With r²SCAN with HSE06 band edges, we obtain for the N self-interstitial (Nᵢ) in tetragonal Sr₃BN₃ (P4/mmm) (growth conditions most conducive to defect formation) a formation energy (charge +1, Fermi level at VBM) of 0.81 eV, a formation energy (charge 0, Fermi level at VBM) of 1.36 eV, a formation energy (charge -1, Fermi level at VBM) of 2.11 eV, a formation energy (charge -2, Fermi level at VBM) of 4.06 eV and a formation energy (charge -3, Fermi level at VBM) of 5.08 eV.